DFT results

Crystal & Space group & Case & Theory & Remark & Result \\
\hline
Ni3Si & Pm-3m & Y on Si's site, rich limits set by the pure elements or spontaneous vacancies, ignoring other compounds & RPBE on r²SCAN geometries & not checked against measurements & solution energy (Ni-rich, Y from bulk Y) 0.17 eV; solution energy (Si-rich, Y from bulk Y) 1.87 eV \\
bare Cu(100) surface & - & C atom (bonded to 3 H and C) of intact adsorbed EtSH, adsorbed at a surface density of 0.99 × 10¹⁴ per cm² & r²SCAN on r²SCAN+rVV10 geometries & the hole is probably overscreened in this small cell & Bader charge of C (with the core hole, counting its charge) -1.09 e; adsorbate's gain of Bader electrons with the core hole (which overstates the charge transfer) 0.47 \\
4H-SiC & P63mc & Au on Si's site, 4H polytype, charge -2, spin 1/2, on the hexagonal site of Si, about Cs symmetry, nucleus: C with 3 Si at 1.81 to 1.84 Å and 1 Au at 2.14 Å, 2.14 Å from the atom with the most spin, mean of 2 alike & HSE06 & - & principal ¹³C hyperfine value (smallest in size) 6.80 MHz; principal ¹³C hyperfine value (middle in size) 7.40 MHz; principal ¹³C hyperfine value (largest in size) 75.2 MHz; core-polarization part of the isotropic ¹³C hyperfine coupling -26.5 MHz \\
first transition state in the aqueous cleavage of the In-N bond of InF2(H2O)-NHIn(OH)2(H2O) (a cluster model of InN) by H2O2 (keeping its O-O bond) & - & 3 further explicit waters, etchant at 1 mol/L, a path on which the metal first binds the new group; at this point: In-O forms & ωB97M-V/SMD//B3LYP-D4 & - & In-N Wiberg bond order (bond to the leaving group) 0.49; intrinsic atomic orbital charge on the central In 1.60 e; intrinsic atomic orbital charge on the leaving N -1.00 e; In-O Wiberg bond order (forming bond) 0.06 \\
clean C54-TiSi2(001) & - & surface Ti atom (bonded to 8 Si, and to F of the adsorbate; level with the adsorbate-free surface's top heavy atom) beside intact adsorbed CH3F, adsorbed at a surface density of 0.64 × 10¹⁴ per cm² & PBEsol ΔSCF on r²SCAN+rVV10 geometries & its lab check passed, but had no case like this; the thin slab distorts; the surface is metastable, as it has a lower form; its calibration, in a metal, may not carry over & core-level Ti 2p3/2 binding energy (from the Fermi level, calibrated to one measured line) 453.95 eV \\
clean silicon (001) 2×1 surface under an equibiaxial in-plane strain of −3.0% & - & neutral S atom on Si's site, periodic surface cell, 2.22 nm² & rev-vdW-DF2//r²SCAN+rVV10 & r2SCAN+rVV10 missed its lab check; its electronic state is in doubt; may include the trapping of the dopant's carrier & segregation energy from the ninth atomic layer to the third atomic layer (under a dimer row) (negative if favourable) -1.00 eV; segregation energy from the ninth atomic layer to the sixth atomic layer (negative if favourable) -0.09 eV \\
Al7BN8 & Cm, monoclinic & Ce_Al, ordered alloy, 4-fold N-coordinated 4b site, mean host bond length 1.90 Å, optimal growth conditions for incorporation on this site, μ(Ce) = -1.63 eV and μ(Al) = -1.45 eV with respect to the elements & r²SCAN with HSE06 band edges & the host itself is unstable; the chemical potentials are unsure; not converged with the cell's size; not checked against measurements & formation energy with Fermi level at valence band top (charge +2) -0.77 eV; formation energy with Fermi level at valence band top (charge +1) -0.18 eV; formation energy with Fermi level at valence band top (charge 0) 2.87 eV; formation energy with Fermi level at valence band top (charge -1) 7.35 eV; formation energy with Fermi level at valence band top (charge -2) 12.12 eV; formation energy with Fermi level at valence band top (charge -3) 17.56 eV \\
wurtzite GaN & P63mc & Al on Ga's site next to P on N's site, net spin 1 μB at charge +1 and 0 μB at charge 0 & HISS & the pair isn't bound at some charges; such values missed their lab check & vertical emission energy if radiative (electron capture at charge +1) 3.06 eV; vertical photoionization energy (hole release from charge +1) 1.00 eV \\